First-principles data

MoNbF$_{6}$ (P4/mmm) / PET-OMat-S (machine-learned potential) / volume 18.3 Å³/atom
Ti2W5 (Fmmm) / PET-OMat-S (machine-learned potential) / shear modulus (Hill average) 78.09 GPa / Young's modulus (Hill average) 209.9 GPa / Poisson's ratio (Hill average) 0.344 / longitudinal speed of sound in a polycrystal 4.700 km/s / transverse speed of sound in a polycrystal 2.292 km/s / elastic Debye temperature 303.0 K
SnPtS4 (Imma), on the lattice of SnPtSe4 / r2SCAN / mean distance to the nearest neighbour 2.468 Å / mean distance from the S site to its 3 nearest neighbours 2.541 Å
MoLa$_{2}$O$_{6}$ (I$\bar{4}$2m) / HSE06+BSE (remark: doubtful) / binding energy of the lowest direct exciton 1.385 eV
CrTlIO$_{6}$ (C2), two-up, one-down spin sequence / PBEsol / largest spin moment on one atom 1.767 μB / energy relative to the parallel start -33.55 meV per Cr atom
ordered GeSe$_{0.5}$Te$_{0.5}$ (P2$_{1}$/m), applied [100]–[010] shear of +1.12% / r2SCAN+rVV10 / theoretical band gap 0.32 eV
Al$_{4}$CuCo$_{2}$Ni (R$\bar{3}$m) / MACE-MPA-0 (machine-learned potential) / lowest optical phonon at the zone centre (negative if imaginary) 109.4 cm⁻¹
SrCaIr2Al6 (Amm2) / LDA / density of states within about 0.2 eV of the Fermi level 0.523 states/eV per atom
BiAuTe (C2/c), +2.4% (001) biaxial strain, out-of-plane dimension fixed / PET-MAD-S 1.6+D3(BJ) (machine-learned potential) (remark: doubtful: it relaxed to a cell whose proportions differ from the given one's by over 8%) / energy relative to the unstrained cell 7.361 meV/atom / mean in-plane stress, positive in tension 1.623 GPa
PdAu4 (Immm) / r2SCAN / lattice constant a 2.944 Å / lattice constant b 4.000 Å / lattice constant c 14.41 Å / density 17.50 g/cm³ / mean distance to the nearest neighbour 2.839 Å
LaY2B6 (R-3m), +2% biaxial strain in the (0001) plane / r2SCAN / strain normal to the (0001) plane -1.429 %
InAg$_{2}$H$_{5}$ (Cmcm) / r2SCAN (remark: doubtful: it includes the strain energy of another functional's geometry) / energy of formation 0.37 eV/atom
Sn$_{4}$Mg$_{3}$GeO$_{8}$ (Pm) / r2SCAN+rVV10 / volume 15.8 Å³/atom
Ga$_{4}$AgPd$_{3}$Ca$_{2}$ (P$\bar{4}$m2), (001)-plane biaxial strain: -0.5% / r2SCAN / strain normal to the (001) plane 0.653 %
Hg8SSe7 (P3m1) / Stillinger-Weber (force field) / shear modulus (Hill average) 19.41 GPa / Young's modulus (Hill average) 51.94 GPa / elastic constant C11 80.94 GPa / elastic constant C12 41.87 GPa / elastic constant C13 37.76 GPa / elastic constant C33 84.66 GPa
MgSn4Te5 (I4/m) / LAK / hole mass (harmonic mean over directions) 0.129 m_e